Calculated properties

HSE06 (relaxed in HSE06) gives oxygen vacancy in 3:1:2 amorphous In-Mg-Zn oxide (In:Mg:Zn cation ratio) (electron chemical potential at the CBM, ½O2 as the reservoir) (remark: a learned potential made the glass; not checked against measurements; some of its traps are shallow in r2SCAN, and may ionise in a larger cell) a standard deviation of the formation energy over sites, charge state 0 of 0.41 eV.